First-principles data

We ran r2SCAN+rVV10 on AlSiTe in R-3m and found that its incompressibility is 34 GPa.
We ran r2SCAN on SnTi3C in Cmcm and found that its shear modulus is 86 GPa and its Young's modulus of elasticity is 214 GPa.
When Ba8As5H in I-4 is calculated with r2SCAN, the atomic volume is 35.2 Å³/atom.
When the (100) surface of Mn5Co6Al in Cmmm is calculated with r2SCAN, the work function is 4.45 eV.
We ran r2SCAN+rVV10 on Ca(OH)Cl (calcium hydroxychloride) in P63mc and found that its crystal density is 2.46 g cm⁻³, its ΔE vs. competing phases is -65 meV per atom and its cohesive energy of the solid is 4.58 eV per atom.
When Cu2TiZr3 in P4mm is calculated with the RPA on formation and cohesion (on r2SCAN's orbitals) (remark: from hcp Zr and hcp Ti), the formation energy E_f at the RPA level is -0.12 eV per atom.
When ThCr2Si2-type BaCo2As2 in I4/mmm is calculated with r2SCAN (remark: not an altermagnet), the maximum spin polarization of the current over all directions is 0.00 %, the largest altermagnetic splitting between spin-up and spin-down bands is 0.00 eV and the average AM spin splitting is 0.000 eV.
When the Th6Mn23-type Co23Hf6(100) surface is calculated with r2SCAN, the E_surf is 2.45 J/m².
We ran r2SCAN+U on Fe3MnBi4O12 in P1 and found that its E_f is -1.56 eV per atom.
We ran r2SCAN on the NiTi2(103) surface in I4/mmm (treated as non-magnetic) and found that its E_surf is 2.00 J/m².
When Cr3Sr5F19 in P1 is calculated with r2SCAN (remark: the magnetic order is undecided), the magnetic moment per atom is 0.33 Bohr magnetons per atom.
When KCu2NbS4 in Ama2 is calculated with AMSET (on r2SCAN's bands), the μ_n in the cell is 1.9 cm2/V·s and the hole mobility in the cell is 3.5 cm2/V·s.